DFT results

| compound | symmetry | system | method | magnetization M [μB/atom] |
|---|---|---|---|---|
| HfNi12Ga3 | P4/mmm | +2% biaxial strain in the (001) plane, other dimensions held | DFT (LDA) | 0.03 |
| BaMnPAs | I4/mmm | at 1 GPa | DFT-PBEsol | 0.00 |